Computed values

## FeRhNi4 (Amm2), -1% biaxial strain in the (001) plane
PBEsol+DMFT results
largest lasting moment of a d shell in the paramagnet: 2.549 μB
largest instantaneous moment of a d shell: 2.782 μB